RhTa8 [#139] was studied in DFT (LDA), where its density of states within about 0.4 eV of the Fermi level equals 0.915 states/eV per atom.
Within rev-vdW-DF2, a neutral Ba vacancy in Ba2Pd4SnSb3 [P-4m2] (30-atom cell) is found to have a density of states within about 0.4 eV of the Fermi level of 0.542 states/eV per atom.
Within hybrid DFT (HSE06), AlLiTe2 [#122] is found to have a formation energy of -0.86 eV/atom.
IrRuMnGe [#216] was studied in DFT-PBEsol, where its elastic constant C12 equals 207.3 GPa, its elastic constant C44 equals 123.0 GPa, its largest spin moment on one atom equals 3.367 μB, its Poisson's ratio (Hill average) equals 0.328, its longitudinal speed of sound in a polycrystal equals 5.451 km/s and its transverse speed of sound in a polycrystal equals 2.759 km/s.
Within N12, the (1 0 0) surface plane of AlZn2Mg2 [#127] (6.6 Å thick layer) is found to have a work function of 3.48 eV.
Within GAM, SnAg12Sb3 [#42] is found to have a density of states within about 0.4 eV of the Fermi level of 0.251 states/eV per atom.
A neutral chromium vacancy (V(Cr)) in CrHgF6 [#148] (32-atom supercell) was studied in LDA+U, where its net spin moment of the cell equals 2 μB and its largest spin moment on one atom equals 1.130 μB.
The (110) surface of InGaAsSb [P2221] (17.3 Å film) was studied in optPBE-vdW, where its ionization potential equals 4.77 eV.
Al3Au2PtTi2Hf [#38] was studied in PBEsol+DMFT, where its largest lasting moment of a d shell in the paramagnet equals 0.149 μB, its largest instantaneous moment of a d shell equals 1.626 μB and its mass enhancement of the quasiparticles equals 1.144.
Within DFT (r2SCAN), ZnLiNaO2 [#156] is found to have a volume of 10.7 Å³/atom.
anti-CdI2-type Ti2O [#164] was studied in PBEsol+DMFT, where its largest lasting moment of a d shell in the paramagnet equals 0.061 μB and its largest instantaneous moment of a d shell equals 1.575 μB.
The (1 1 0) surface plane of L21 SnRu2Mn (6.5 Å thick layer) was studied in hybrid DFT (HSE06) (remark: not the ground state; doubtful: it includes the strain energy of another functional's geometry), where its surface energy equals 1.90 J/m2.
Within DFT (LDA), MoIr3 [P63/mmc] is found to have a density of states within about 0.4 eV of the Fermi level of 0.639 states/eV per atom.
The (11-20) surface plane of Ta3AsP2 [#187] (6.6 Å thick layer) was studied in hybrid DFT (HSE06), where its ionization potential equals 4.53 eV.
Within SevenNet-l3i5 (machine-learned potential), neutral antisite indium on the tellurium sublattice (In(Te)) in In2Te [#164] (In-rich environment, 54 atoms per supercell) (remark: doubtful: it relaxed to a cell whose proportions differ from the given one's by over 8%) is found to have a formation energy of 0.50 eV.
Within rVV10, a two-dimensional structure of VSe2 [#64] (thickness of 4 layers) is found to have a density of states within about 0.2 eV of the Fermi level of 0.306 states/eV per atom, a spin polarisation near the Fermi level of -60.33 % and a largest spin moment on one atom of 0.960 μB.
Within hybrid DFT (HSE06), the (100) surface of Ir2Zn2B [P4/mbm] (8.5 Å film) (remark: doubtful) is found to have a density of states within about 0.2 eV of the Fermi level of 0.216 states/eV per atom.
Within r²SCAN+D3(BJ), the (001) surface of BiO2 [C2/c] (9.3 Å film) is found to have a work function of 6.61 eV.
Within DFT (r2SCAN), the (1 1 0) surface plane of Ru3Nb5 [#123] (6.7 Å thick layer) is found to have a surface energy of 2.31 J/m2.
CaTi2O4 [Cmcm] was studied in GFN1-xTB (tight binding), where its density of states within about 0.4 eV of the Fermi level equals 0.855 states/eV per atom.
The (1 0 0) surface plane of Rh2CeB2C [#139] (3.8 Å thick layer) was studied in DFT (r2SCAN) (remark: doubtful: the average over energy may be far from the value at the Fermi level itself, and can even change the other way), where its density of states within about 0.2 eV of the Fermi level equals 1.695 states/eV per atom.
A magnesium atom occupying a sodium lattice site (Mg(Na)) (site 1 of 2) in NaSe2 [#122] (1/16 substitution) was studied in hybrid DFT (HSE06) (remark: doubtful: it includes the strain energy of another functional's geometry), where its substitution energy equals 0.56 eV.
A zirconium atom occupying a hafnium lattice site (Zr(Hf)) in Pd9NbHf2 [#123] (1/4 substitution) was studied in DFT (r2SCAN), where its substitution energy equals 0.16 eV.
Within hybrid DFT (HSE06), the (1 1 0) surface plane of CsCl-type ThSb (8.1 Å thick layer) is found to have a density of states within about 0.2 eV of the Fermi level of 0.667 states/eV per atom.